Calculated properties

Calculations on Al5As2PSe3 [Pmm2] with r2SCAN yield a powder d of 14.3 pm/V, a largest d with pump and harmonic polarised alike of 19.6 pm/V and a Miller ratio of 0.084 pm/V.
With r2SCAN, we obtain for Al4CdAs4S [R3m] a powder d of 21.9 pm/V, a largest d with pump and harmonic polarised alike of 31.6 pm/V and a Miller ratio of 0.074 pm/V.
Calculations on Ba(PF6)2 [P-4m2] with r2SCAN yield a powder d of 0.32 pm/V, a largest d with pump and harmonic polarised alike of 0.44 pm/V and a Miller ratio of 0.557 pm/V.
With r2SCAN, we obtain for half-Heusler TiRhSb [F-43m] a powder d of 11.1 pm/V, a largest d with pump and harmonic polarised alike of 15.1 pm/V, a refractive index of 4.157 and a Miller ratio of 0.003 pm/V.